| Crystal | Symmetry | Method | Result |
|---|---|---|---|
| Mn<sub>3</sub>Os<sub>3</sub>Si<sub>2</sub>P | P-62m, No. 189 | r²SCAN | largest atom-resolved magnetic moment 3.70 Bohr magnetons; saturation magnetization 1.20 T; spin polarization ratio at the Fermi energy (absolute value) 68 %; ferromagnetic stabilization energy relative to the lowest competing magnetic order 43 meV per magnetic atom |
| tetragonal Ca<sub>3</sub>Mn<sub>2</sub>Ge<sub>3</sub>O<sub>12</sub> garnet | - | r²SCAN+U | largest atom-resolved magnetic moment 3.38 Bohr magnetons; saturation magnetization 0.00 T; ferromagnetic stabilization energy relative to the lowest competing magnetic order -2 meV per magnetic atom |
| Mn<sub>6</sub>CuZnC<sub>2</sub> | Fm-3m, No. 225 | r²SCAN | largest atom-resolved magnetic moment 3.06 Bohr magnetons; saturation magnetization 1.88 T; spin polarization ratio at the Fermi energy (absolute value) 8 %; ferromagnetic stabilization energy relative to the lowest competing magnetic order 19.3 meV per magnetic atom |
| SrRuO<sub>4</sub> | I4<sub>1</sub>/a, No. 88 | r²SCAN | largest atom-resolved magnetic moment 0.80 Bohr magnetons; saturation magnetization 0.00 T; ferromagnetic stabilization energy relative to the lowest competing magnetic order -9 meV per magnetic atom |